First-principles data

With HSE, we obtain for Pd_Zr in zircon (ZrSiO₄) a spectral width of the emission at T = 300 K (e⁻ capture, initial q = -1) of 0.81 eV.